First-principles data

rev-vdW-DF2 run on 3C-SiC [F-43m] finished: electron band mass = 0.30 m₀ [observed: electron mass = 0.32 m_e (3C, conductivity)]
GLLB-SC run on GeSnS₂Se₂, nanosheet, -2.4% uniaxial strain along the shortest lattice vector finished: electron band mass = 0.40 m₀
LAK run on WSSe, nanosheet, under an in-plane biaxial strain of +0.8% finished: electron band mass = 0.31 m₀
DFT (PBEsol) run on HfO₂ (hafnium dioxide) [P3₁21], shear strain of +4.5% between the [112̄0] and [11̄00] directions finished: electron band mass = 0.62 m₀
DFT (PBEsol) run on MgGeN₂ (magnesium germanium nitride) [R3m] (remark: doubtful: the gap is so narrow that the bands may be inverted) finished: electron band mass = 0.10 m₀
RPBE run on Lu₂HfSiO₇ [Cm] finished: electron band mass = 0.46 m₀
SCAN run on Se (elemental selenium) [P3₁21], -0.75% isotropic strain within the (0001) plane finished: electron band mass = 0.11 m₀
DFT-LDA run on GeSi3O8 [Cmmm], -1.6% biaxial strain in the (001) plane finished: electron band mass = 0.51 m₀
DFT-LDA run on MgZn₃S₄ [Pmm2] finished: electron band mass = 0.18 m₀
DFT-LDA run on GaAl₂P₃ [P3m1], -1.5% isotropic strain within the (112̄0) plane finished: electron band mass = 0.34 m₀
DFT (PBE) run on ZrGe4SiN8 [C2/m] finished: electron band mass = 0.19 m₀
DFT (PBE) run on InAl3N4 [P3m1], at 6 GPa finished: electron band mass = 0.29 m₀
PBE+D3(BJ) run on WMoS4 [Pm], -0.5% biaxial strain in the (001) plane (remark: doubtful) finished: electron band mass = 0.57 m₀
optB88-vdW run on Cd₂SSe [P3m1], +1% biaxial strain in (0001), no Poisson relaxation (remark: doubtful: the differences between the cells may be largely numerical noise or rounding) finished: electron band mass = 0.07 m₀
DFT (PBE) run on Sn₂GeSiO₈ [Imm2], -3.6% biaxial strain in (001), no Poisson relaxation finished: electron band mass = 0.25 m₀
BLYP run on alpha-trisilicon tetranitride finished: electron band mass = 0.73 m₀ [observed: Si3N4 (amorphous): electron mass = 0.5 m_e (film, approximate value)]